Computed values

Task: estimate the HSE result for Mo_i in α-gallium nitride (charge +3, spin 3/2, about Cs symmetry, nucleus: Ga with 4 N at 1.81 to 2.07 Å and 1 Mo at 2.44 Å, 2.44 Å from the atom with the most spin, mean of 2 alike) (remark: the isotropic part lacks core polarization).
Answer: gallium-69 hyperfine parameter along the principal axis of weakest coupling -27.4 MHz, middle principal value of A(⁶⁹Ga) by magnitude -34.8 MHz and principal value of A(⁶⁹Ga) with the greatest magnitude -36.0 MHz